Formula  Space group  Case  Method  Remark  Result
Y₂O₃  Ia3̄  cubic bixbyite under relaxed (011)[100] shear  r2SCAN  -  E_strain at shear strain γ = 1.4% 0.7 meV atom⁻¹; E_strain at shear strain γ = 3.5% 4.3 meV atom⁻¹; E_strain at shear strain γ = 7% 17.0 meV atom⁻¹; E_strain at shear strain γ = 10.5% 38.0 meV atom⁻¹; E_strain at shear strain γ = 14% 67.1 meV atom⁻¹; E_strain at shear strain γ = 17.5% 104.2 meV atom⁻¹
BaZrO₃  Pm3̄m  cubic perovskite, uniaxial tensile stress along [111], all other stress components zero  r2SCAN  past the first instability in r2SCAN  elastic strain energy per atom under a tensile strain of 37.5% 969.4 meV atom⁻¹; elastic strain energy per atom under a tensile strain of 40% 1074.6 meV atom⁻¹; elastic strain energy per atom under a tensile strain of 42.5% 1181.9 meV atom⁻¹; elastic strain energy per atom under a tensile strain of 45% 1291.1 meV atom⁻¹; elastic strain energy per atom under a tensile strain of 47.5% 1401.6 meV atom⁻¹; elastic strain energy per atom under a tensile strain of 50% 1512.9 meV atom⁻¹
TiN  Fm3̄m  ordered alloy with Si substituting for 1 of 8 Ti atoms, neutral Ti7SiN8 cell of symmetry Fm-3m, in tension along [100], other stresses relaxed  r2SCAN  -  elastic strain energy per atom under a tensile strain of 1% 1.6 meV atom⁻¹; elastic strain energy per atom under a tensile strain of 2.5% 9.1 meV atom⁻¹; elastic strain energy per atom under a tensile strain of 5% 32.9 meV atom⁻¹; elastic strain energy per atom under a tensile strain of 7.5% 67.2 meV atom⁻¹; elastic strain energy per atom under a tensile strain of 10% 108.5 meV atom⁻¹; elastic strain energy per atom under a tensile strain of 12.5% 153.9 meV atom⁻¹
ZrN  Fm3̄m  under uniaxial strain perpendicular to (111), in-plane lattice parameters fixed  r2SCAN  -  elastic strain energy per atom under a tensile strain of 1.2% 2.3 meV atom⁻¹; elastic strain energy per atom under a tensile strain of 3% 14.0 meV atom⁻¹; elastic strain energy per atom under a tensile strain of 6% 54.1 meV atom⁻¹; elastic strain energy per atom under a tensile strain of 9% 117.4 meV atom⁻¹; elastic strain energy per atom under a tensile strain of 12% 201.4 meV atom⁻¹; elastic strain energy per atom under a tensile strain of 15% 303.6 meV atom⁻¹
InAs  F4̄3m  (111) equi-biaxial tensile straining with free Poisson relaxation perpendicular to the plane  r2SCAN  -  elastic strain energy per atom under a biaxial strain of 12% 236.2 meV atom⁻¹; elastic strain energy per atom under a biaxial strain of 14% 305.3 meV atom⁻¹; elastic strain energy per atom under a biaxial strain of 16% 378.5 meV atom⁻¹; elastic strain energy per atom under a biaxial strain of 18% 454.6 meV atom⁻¹; elastic strain energy per atom under a biaxial strain of 20% 532.7 meV atom⁻¹; elastic strain energy per atom under a biaxial strain of 22% 611.7 meV atom⁻¹
Mo  Im3̄m  ordered alloy with Os substituting for 1 of 16 Mo atoms, charge-neutral Mo₁₅Os cell with Pm-3m symmetry, uniaxial tensile loading along [100], all other stress components relaxed to zero  r2SCAN  -  elastic strain energy per atom under a tensile strain of 1% 1.8 meV atom⁻¹; elastic strain energy per atom under a tensile strain of 2.5% 11.0 meV atom⁻¹; elastic strain energy per atom under a tensile strain of 5% 42.4 meV atom⁻¹; elastic strain energy per atom under a tensile strain of 7.5% 89.8 meV atom⁻¹; elastic strain energy per atom under a tensile strain of 10% 148.0 meV atom⁻¹; elastic strain energy per atom under a tensile strain of 11.2% 179.7 meV atom⁻¹
GeTe  R3m  polar rhombohedral structure, in compression along [10-10], other stresses relaxed  r2SCAN  past the first instability in r2SCAN  E_strain at 10% compressive strain 56.1 meV atom⁻¹; E_strain at 12% compressive strain 76.6 meV atom⁻¹; E_strain at 14% compressive strain 100.3 meV atom⁻¹; E_strain at 16% compressive strain 128.5 meV atom⁻¹; E_strain at 18% compressive strain 161.5 meV atom⁻¹; E_strain at 19% compressive strain 179.5 meV atom⁻¹
PtSi  Pnma  MnP prototype, b < a < c setting, pure shear stress on (010) along [100], other strains free to relax  r2SCAN  in r2SCAN the structure is unstable, or nearly so, even before it's strained  E_strain at shear strain γ = 1.4% 0.5 meV atom⁻¹; E_strain at shear strain γ = 3.5% 3.0 meV atom⁻¹; E_strain at shear strain γ = 7% 11.4 meV atom⁻¹; E_strain at shear strain γ = 10.5% 23.6 meV atom⁻¹; E_strain at shear strain γ = 14% 38.0 meV atom⁻¹; E_strain at shear strain γ = 17.5% 53.7 meV atom⁻¹
VC  Fm-3m  in tension along [100], other stresses relaxed  r2SCAN  past the first instability in r2SCAN  elastic strain energy per atom under a tensile strain of 20% 320.1 meV atom⁻¹; elastic strain energy per atom under a tensile strain of 22.5% 370.7 meV atom⁻¹
NbN  Fm-3m  in compression along [111], other stresses relaxed  r2SCAN  in r2SCAN the structure is unstable, or nearly so, even before it's strained  E_strain at 20% compressive strain 351.7 meV atom⁻¹
Ru  P6₃/mmc  ordered alloy with Pb substituting for 1 of 16 Ru atoms, neutral Ru₁₅Pb supercell, space group P6̄m2, uniaxial tension along [0001], all other stress components relaxed  r2SCAN  run without spin, though a magnetic state lies lower at the highest stress  elastic strain energy per atom under a tensile strain of 12.5% 208.6 meV atom⁻¹; elastic strain energy per atom under a tensile strain of 15% 266.8 meV atom⁻¹; elastic strain energy per atom under a tensile strain of 17.5% 323.1 meV atom⁻¹
NbSi₂  P6₂22  C40-type structure, fully relaxed shear deformation in the (112̄0)[0001] system  r2SCAN  past the first instability in r2SCAN  E_strain at shear strain γ = 21% 262.8 meV atom⁻¹; E_strain at shear strain γ = 21.9% 281.6 meV atom⁻¹; E_strain at shear strain γ = 22.8% 291.8 meV atom⁻¹; E_strain at shear strain γ = 24.5% 303.5 meV atom⁻¹
HfB2  P6/mmm  AlB2-type structure, in tension along [0001], other stresses relaxed  r2SCAN  -  elastic strain energy per atom under a tensile strain of 1% 1.3 meV atom⁻¹; elastic strain energy per atom under a tensile strain of 2.5% 7.8 meV atom⁻¹; elastic strain energy per atom under a tensile strain of 5% 30.2 meV atom⁻¹; elastic strain energy per atom under a tensile strain of 7.5% 65.3 meV atom⁻¹; elastic strain energy per atom under a tensile strain of 10% 111.5 meV atom⁻¹; elastic strain energy per atom under a tensile strain of 12.5% 167.0 meV atom⁻¹
VAl3  I4/mmm  D022 structure, in tension along [001], other stresses relaxed  r2SCAN  run without spin, though a magnetic state lies lower at the highest stress  elastic strain energy per atom under a tensile strain of 1% 1.2 meV atom⁻¹; elastic strain energy per atom under a tensile strain of 2.5% 7.3 meV atom⁻¹; elastic strain energy per atom under a tensile strain of 5% 28.3 meV atom⁻¹; elastic strain energy per atom under a tensile strain of 7.5% 61.2 meV atom⁻¹; elastic strain energy per atom under a tensile strain of 10% 104.3 meV atom⁻¹; elastic strain energy per atom under a tensile strain of 12.5% 155.9 meV atom⁻¹
SrF₂  Fm3̄m  fluorite, sheared on the (001) plane in the [100] direction, all other stresses relaxed to zero  r2SCAN  -  E_strain at shear strain γ = 21% 73.8 meV atom⁻¹; E_strain at shear strain γ = 24.5% 100.4 meV atom⁻¹
BAs  F-43m  in shear on (110) along [1-10], other stresses relaxed  r2SCAN  -  E_strain at shear strain γ = 21% 198.1 meV atom⁻¹; E_strain at shear strain γ = 24.5% 262.9 meV atom⁻¹; E_strain at shear strain γ = 28% 333.4 meV atom⁻¹; E_strain at shear strain γ = 31.5% 408.7 meV atom⁻¹; E_strain at shear strain γ = 35% 487.8 meV atom⁻¹; E_strain at shear strain γ = 38.5% 570.0 meV atom⁻¹
Mo5Si3  I4/mcm  W5Si3-type structure, in tension along [001], other stresses relaxed  r2SCAN  past the first instability in r2SCAN  elastic strain energy per atom under a tensile strain of 40% 786.4 meV atom⁻¹; elastic strain energy per atom under a tensile strain of 42.5% 843.2 meV atom⁻¹; elastic strain energy per atom under a tensile strain of 45% 899.0 meV atom⁻¹
VN  Fm3̄m  under (111)[112̄] shear, all other stress components relaxed  r2SCAN  in r2SCAN the structure is unstable, or nearly so, even before it's strained  E_strain at shear strain γ = 42% 587.5 meV atom⁻¹; E_strain at shear strain γ = 45.5% 676.2 meV atom⁻¹; E_strain at shear strain γ = 49% 769.5 meV atom⁻¹; E_strain at shear strain γ = 52.5% 864.2 meV atom⁻¹; E_strain at shear strain γ = 56% 962.3 meV atom⁻¹; E_strain at shear strain γ = 59.5% 1062.2 meV atom⁻¹
W  Im3̄m  ordered alloy with Al substituting for 1 of 16 W atoms, charge-neutral W₁₅Al cell with Pm-3m symmetry, uniaxial tensile loading along [100], all other stress components relaxed to zero  r2SCAN  -  elastic strain energy per atom under a tensile strain of 1% 2.0 meV atom⁻¹; elastic strain energy per atom under a tensile strain of 2.5% 11.7 meV atom⁻¹; elastic strain energy per atom under a tensile strain of 5% 43.4 meV atom⁻¹; elastic strain energy per atom under a tensile strain of 7.5% 90.4 meV atom⁻¹; elastic strain energy per atom under a tensile strain of 10% 146.7 meV atom⁻¹; elastic strain energy per atom under a tensile strain of 12.5% 207.8 meV atom⁻¹
WC  P6̄m2  WC-type phase, under pure shear stress on (112̄2) along [1̄1̄23]  r2SCAN  -  E_strain at shear strain γ = 1.4% 2.1 meV atom⁻¹; E_strain at shear strain γ = 3.5% 13.6 meV atom⁻¹; E_strain at shear strain γ = 7% 55.5 meV atom⁻¹; E_strain at shear strain γ = 10.5% 125.8 meV atom⁻¹; E_strain at shear strain γ = 14% 224.0 meV atom⁻¹; E_strain at shear strain γ = 17.5% 349.3 meV atom⁻¹
TaC  Fm3̄m  under (110)[11̄0] shear, all other stress components relaxed  r2SCAN  past the first instability in r2SCAN  E_strain at shear strain γ = 10.5% 111.8 meV atom⁻¹; E_strain at shear strain γ = 14% 189.3 meV atom⁻¹; E_strain at shear strain γ = 17.5% 278.2 meV atom⁻¹; E_strain at shear strain γ = 19.8% 338.3 meV atom⁻¹; E_strain at shear strain γ = 21% 371.4 meV atom⁻¹; E_strain at shear strain γ = 22.8% 417.9 meV atom⁻¹
BeTe  F4̄3m  under (111)[112̄] shear, all other stress components relaxed  r2SCAN  -  E_strain at shear strain γ = 21% 89.8 meV atom⁻¹; E_strain at shear strain γ = 24.5% 117.3 meV atom⁻¹; E_strain at shear strain γ = 28% 146.9 meV atom⁻¹; E_strain at shear strain γ = 31.5% 178.2 meV atom⁻¹; E_strain at shear strain γ = 35% 211.1 meV atom⁻¹; E_strain at shear strain γ = 38.5% 245.1 meV atom⁻¹
ZrAl3  I4/mmm  D023 structure, in shear on (001) along [110], other stresses relaxed  r2SCAN  -  E_strain at shear strain γ = 19.2% 162.5 meV atom⁻¹; E_strain at shear strain γ = 21% 187.3 meV atom⁻¹; E_strain at shear strain γ = 24.5% 232.9 meV atom⁻¹
GaSb  F4̄3m  under (001)[110] shear, all other stress components relaxed  r2SCAN  -  E_strain at shear strain γ = 21% 153.7 meV atom⁻¹; E_strain at shear strain γ = 24.5% 201.2 meV atom⁻¹; E_strain at shear strain γ = 28% 251.1 meV atom⁻¹; E_strain at shear strain γ = 31.5% 301.8 meV atom⁻¹; E_strain at shear strain γ = 35% 350.4 meV atom⁻¹
BaSnO₃  Pm3̄m  cubic perovskite, uniaxial tensile stress along [111], all other stress components zero  r2SCAN  past the first instability in r2SCAN  elastic strain energy per atom under a tensile strain of 12.5% 144.5 meV atom⁻¹; elastic strain energy per atom under a tensile strain of 15% 199.7 meV atom⁻¹; elastic strain energy per atom under a tensile strain of 17.5% 261.0 meV atom⁻¹; elastic strain energy per atom under a tensile strain of 20% 327.5 meV atom⁻¹; elastic strain energy per atom under a tensile strain of 22.5% 398.1 meV atom⁻¹; elastic strain energy per atom under a tensile strain of 25% 471.8 meV atom⁻¹
IrAl₃  P6₃/mmc  structure type Na₃As, tensile axis ∥ [101̄0], other σij = 0  r2SCAN  -  elastic strain energy per atom under a tensile strain of 1% 0.6 meV atom⁻¹; elastic strain energy per atom under a tensile strain of 2.5% 4.0 meV atom⁻¹; elastic strain energy per atom under a tensile strain of 5% 15.2 meV atom⁻¹; elastic strain energy per atom under a tensile strain of 7.5% 30.8 meV atom⁻¹; elastic strain energy per atom under a tensile strain of 10% 51.8 meV atom⁻¹; elastic strain energy per atom under a tensile strain of 12.5% 77.7 meV atom⁻¹
InP  F-43m  ordered alloy with C on 1 of 8 P sites, neutral In8P7C cell of symmetry F-43m, in shear on (111) along [11-2], other stresses relaxed  r2SCAN  -  E_strain at shear strain γ = 1.4% 0.3 meV atom⁻¹; E_strain at shear strain γ = 3.5% 2.1 meV atom⁻¹; E_strain at shear strain γ = 7% 8.1 meV atom⁻¹; E_strain at shear strain γ = 10.5% 17.7 meV atom⁻¹; E_strain at shear strain γ = 14% 30.7 meV atom⁻¹; E_strain at shear strain γ = 17.5% 46.7 meV atom⁻¹
Cu₃Sn  Pmmn  D0ₐ-type (b < c < a), shear on the (010) plane in the [100] direction, all other stresses relaxed to zero  r2SCAN  -  E_strain at shear strain γ = 1.4% 0.5 meV atom⁻¹; E_strain at shear strain γ = 3.5% 3.2 meV atom⁻¹; E_strain at shear strain γ = 7% 12.3 meV atom⁻¹; E_strain at shear strain γ = 10.5% 26.1 meV atom⁻¹; E_strain at shear strain γ = 14% 42.9 meV atom⁻¹; E_strain at shear strain γ = 17.5% 60.1 meV atom⁻¹
HfS₂  P3̄m1  1T phase, slip plane (0001), shear direction [21̄1̄0], remaining stresses relaxed to zero  r²SCAN+rVV10  the indices depend on the axes' setting, which may be turned 180° about c from the usual one  E_strain at shear strain γ = 9.5% 4.7 meV atom⁻¹; E_strain at shear strain γ = 10.5% 5.4 meV atom⁻¹; E_strain at shear strain γ = 14% 7.4 meV atom⁻¹
TaAl₃  I4/mmm  D0₂₂, ideal tension in [101], relaxed transverse and shear stresses  r2SCAN  -  elastic strain energy per atom under a tensile strain of 1% 1.3 meV atom⁻¹; elastic strain energy per atom under a tensile strain of 2.5% 8.0 meV atom⁻¹; elastic strain energy per atom under a tensile strain of 5% 29.8 meV atom⁻¹; elastic strain energy per atom under a tensile strain of 7.5% 62.5 meV atom⁻¹; elastic strain energy per atom under a tensile strain of 10% 103.3 meV atom⁻¹; elastic strain energy per atom under a tensile strain of 12.5% 149.3 meV atom⁻¹